{"compound": "process HCl + Zr(OH)3(NHZrF3) → ZrF3Cl + Zr(OH)3(NH2) in the aqueous phase", "system": "undissociated molecules at 1 mol/L in pure water, no explicit solvent", "method": "LC-ωPBE-D3(BJ)/SMD//B3LYP-D4", "remark": "checked against only a few measurements", "Gibbs free energy change for the reaction at 25 °C [kJ/mol]": -78.0}
{"compound": "reaction CrI2(g) + e⁻ → CrI⁺(g) + I(g) + 2e⁻", "method": "r2SCAN-D4//ωB97X-D3(BJ)", "remark": "not checked against measurements; includes a large, rough spin-orbit shift", "thermochemical onset at 0 K [eV]": 10.43}
{"compound": "amorphous In-Ga-Zn oxide (In:Ga:Zn = 2:1:1)", "system": "Zn atom (bonded to 4 O at 1.92 to 2.12 Å), defect-free, quenched sample 5", "method": "r2SCAN with semicore states", "remark": "such values missed their lab check; a learned potential made the glass", "⁶⁷Zn NMR quadrupolar coupling parameter C_Q [MHz]": -18.2}
{"compound": "the reaction 2 IrSi(s) + IrCp(CO)2(g) → Ir3Si(s) + SiO2(s) + 23/4 C(s) + 5/4 CH4(g)", "method": "optB88-vdW//rev-vdW-DF2", "remark": "this method missed its lab check, putting depositions too far uphill", "reaction energy without zero-point or thermal corrections [eV]": -7.55, "free energy change of the reaction at 200 °C, 1 bar of each gas [eV]": -7.01, "free energy change of the reaction at 300 °C, 1 bar of each gas [eV]": -6.90, "free energy change of the reaction at 400 °C, 1 bar of each gas [eV]": -6.78}
{"compound": "gaseous PO(OH)", "system": "name: hydroxooxophosphorus", "method": "ωB97M-V//ωB97X-D3(BJ)", "weight of P-centered 3p orbitals in the relaxed anion's excess-electron orbital [%]": 67, "weight of O-centered 2p orbitals in the relaxed anion's excess-electron orbital [%]": 26, "proportion of the added electron's orbital lying outside the occupied shells of the free atoms at the optimized anion geometry [%]": 7, "RMS radius of the excess-electron orbital in the relaxed anion [Å]": 1.8}
{"compound": "bare W(110)", "system": "reaction Mo(cht)(CO)3 → Mo(cht)(CO)2* + CO* (Mo(cht)(CO)3 = tricarbonyl(cycloheptatriene)molybdenum) at a full inhibitor layer of acetic acid (bound by AcOH → C2H3O2* + ½ H2; 7.4 per nm²), less one molecule per cell,, 1.48 nm² cell", "method": "r2SCAN+rVV10", "remark": "not checked against measurements; a lower path may exist; an unconfirmed saddle", "TS energy relative to separated reactants [eV]": 1.36, "activation barrier from the adsorbed state [eV]": 1.90, "ΔETS = ETS(with inhibitor) − ETS(without inhibitor), best site on each surface [eV]": 7.43}
{"compound": "gaseous GaI3", "system": "name: gallium triiodide", "method": "ωB97M-V//ωB97X-D3(BJ)", "positive-ion energy change on relaxing from the neutral's geometry [eV]": -0.50, "ΔE for anion relaxation from the neutral equilibrium structure [eV]": -1.23}
{"compound": "Hf0.5Zr0.5O2 + 6.25 at.% Ce (cation basis), orthorhombic Pbca, antipolar", "system": "clamped to the polar phase's (111) plane at +2% biaxial strain, in its own lowest orientation, one quasi-random Hf15Zr15Ce2O64 cell", "method": "HSE06 on r2SCAN+rVV10 geometries", "remark": "not checked against measurements", "relative energy with respect to the ferroelectric Pca2_1 film [meV per formula unit]": 0.8}
{"compound": "clean Cu(111) surface", "system": "bis(ethylcyclopentadienyl)ruthenium adsorbed on a full inhibitor layer of ethanol (bound by EtOH → C2H5O* + ½ H2; 4.7 per nm²), less one molecule per cell,, 1.48 nm² cell, gas at 10 Pa", "method": "transition-state theory on rev-vdW-DF2//r2SCAN+rVV10", "remark": "not checked against measurements; with estimated vibrations", "log10(θ) at adsorption-desorption equilibrium for the intact molecule, 250 °C, reactions ignored": -9.1}
{"compound": "dissociation of adsorbed MoO(OH) into adsorbed MoO and OH on the Si-terminated Mo3Si(110) surface", "method": "RPBE//rev-vdW-DF2", "activation energy (Ea) relative to the adsorbed reactant state [eV]": 0.76}
{"compound": "InGaZnO4 (amorphous)", "system": "H atom (of a hydroxyl; nearest O at 1.000 and 1.76 Å; its O has Ga at 1.87 Å (which has 4 O), Zn at 2.09 Å (4 O), Zn at 2.09 Å (4 O)) at interstitial H (charge +1; as a hydroxyl; nearest metals Ga at 2.5 Å, Zn at 2.5 Å, Zn at 2.5 Å, Zn at 2.6 Å and Ga at 3.0 Å)", "method": "HSE06 on r2SCAN geometries", "remark": "such values missed their lab check, which had only other elements; a learned potential made the glass", "nuclear quadrupole coupling constant C_Q of ²H [MHz]": 0.195, "asymmetry parameter η of the electric field gradient tensor": 0.03}
{"compound": "amorphous WO3 with 4.1 OH per nm² (a model of tungsten's native oxide), carrying the product of O-H* + MoO2Cl2 → O-MoO2Cl* + HCl", "system": "reaction MoO2Cl* + H2 → (MoO2Cl·H2)* (with its H-H bond parted), 1.46 nm² cell, gas at 10 Pa", "method": "transition-state theory on optB88-vdW//r2SCAN+rVV10", "remark": "not checked against measurements; a spin crossing wasn't calculated; one patch of a glass that a learned potential made; the path was followed in a higher electronic state; the precursor's own reaction is doubtful; the product can fall back, so it assumes a further step that takes 1 s; with estimated vibrations", "log10(r_net / s⁻¹) per site at 150 °C, competing reactions neglected": -18.1, "log10(r_net / s⁻¹) per site at 250 °C, competing reactions neglected": -14.2, "log10(r_net / s⁻¹) per site at 350 °C, competing reactions neglected": -12.6, "log10(r_net / s⁻¹) per site at 450 °C, competing reactions neglected": -12.3}
{"compound": "Si dangling bond (backed by three C) with N in place of the Si near the interface of Al2O3 on 4H-SiC(0001)", "system": "0.9 Å into the 4H-SiC from interface 1, the Si face, (0001), of 4H-SiC against Al2O3", "method": "TASK", "remark": "one site in one model; shallow levels aren't counted", "stable charge state q at EF = EV (4H-SiC) [e]": 1, "stable charge state for EF at the 4H-SiC conduction band minimum [e]": -2}
{"compound": "decomposition of adsorbed CCCCC to adsorbed CCC and adsorbed C2 on the Mo(110) surface", "method": "r2SCAN+rVV10//rev-vdW-DF2", "remark": "the same calculation in rev-vdW-DF2 missed its lab check", "activation energy (Ea) relative to the adsorbed reactant state [eV]": 0.62}
{"compound": "SiO2(0001) (α-quartz, 9.7 geminal silanols per nm² as prepared) after adsorption of HF to a coverage of 5.6 per nm²", "system": "removal of one surface atom as SiF4(g), 1.44 nm² cell", "method": "RPBE//r2SCAN+rVV10", "remark": "not checked against measurements; an upper bound", "energy cost of removal at the easiest site found, with any ligands abstracted from the surface [eV]": 1.72}
{"compound": "Σ13 (320)[001] symmetric tilt grain boundary in rock-salt HfN", "method": "PBEsol", "remark": "not checked against measurements; the work of separation may be too high; may not be converged", "work of separation of the interface [J/m^2]": 2.63}
{"compound": "monoclinic HfO2", "system": "N-C pair (N_O–C_O), in its lowest form at each charge", "method": "DD-r2SCAN", "remark": "the supercell may bias an open shell's anisotropy; not checked against measurements", "lowest principal elastic dipole moment at charge +2 and EF = Ev (positive sign: defect expands the lattice) [eV]": -0.4, "intermediate principal double-force moment of the defect (elastic dipole, positive = expansive), charge +2, Fermi level at the top of the valence band [eV]": 1.5, "maximum eigenvalue of the elastic dipole tensor Pij for q = +2 and EF = E_VBM (positive = expansive) [eV]": 7.2}
{"compound": "surface reaction SiIN(C(CH3)(NCH3))(CH3)(ads) → Me-amd(ads) + SiI(ads) on CoSi2(111) (Si termination)", "system": "Me-amd: N,N'-dimethylacetamidinate", "method": "harmonic transition-state theory on RPBE//rev-vdW-DF2", "log10(k1/s⁻¹), forward step, T = 200 °C": -0.1, "log10(k1/s⁻¹), forward step, T = 300 °C": 2.1, "log10(k1/s⁻¹), forward step, T = 400 °C": 3.7, "log10(k_rev/s⁻¹) at 300 °C, per site at unit coverages": 1.5}
{"compound": "CH3NH* → CH3N* + H* on the Si-terminated TaSi2(10-12) surface", "method": "optB88-vdW//rev-vdW-DF2", "remark": "not checked against measurements", "reaction energy with each species adsorbed separately [eV]": -0.27}
{"compound": "gaseous SiH2(OiPr)⁺", "system": "singlet, cation of: dihydrido(isopropoxo)silicon", "method": "ωB97X-D3(BJ)", "E_ZPE [eV]": 3.158}
{"compound": "F on O's site in a stack of amorphous HfO2 between Pt(111) electrodes", "system": "2.7 Å from the electrode's outer plane at interface 1, at a site bonded to 2 Hf + 1 Pt, 9.9×10¹³ per cm²", "method": "LAK", "remark": "one site in one model; run without spin", "Bader charge transfer from defect to electrode, in electrons gained by the electrode": 0.47, "qB(F), the net Bader charge [e]": -0.81}
{"compound": "decomposition of adsorbed CH3C(O)CC(CH3)O to adsorbed CH3C(C)O and adsorbed CH3CO on the Ir(111) surface", "method": "harmonic transition-state theory on rev-vdW-DF2", "remark": "this method missed its lab check on barriers", "log10(k1/s⁻¹), forward step, T = 200 °C": 5.0, "log10(k1/s⁻¹), forward step, T = 300 °C": 6.3, "log10(k1/s⁻¹), forward step, T = 400 °C": 7.1, "log10(k_rev/s⁻¹) at 300 °C, per site at unit coverages": 2.4}
{"compound": "anatase-structured TiO2", "system": "(112) film at +1% biaxial strain, space group C2/c", "method": "PBEsol", "remark": "not checked against measurements", "deformation energy vs. the unstressed lattice [meV per formula unit]": 4.8, "average in-plane normal stress (positive in tension) [GPa]": 2.2}
{"compound": "wurtzite AlN doped with 16.7% Sb on the cation sites", "system": "stress-free, one quasi-random Al40Sb8N48 cell, single domain", "method": "HSE06", "remark": "not checked against measurements", "elastic stiffness coefficient c11 (Voigt notation) [GPa]": 315, "elastic stiffness coefficient c12 (Voigt notation) [GPa]": 111, "elastic stiffness coefficient c13 (Voigt notation) [GPa]": 97, "elastic stiffness coefficient c33 (Voigt notation) [GPa]": 332, "elastic stiffness coefficient c44 (Voigt notation) [GPa]": 93}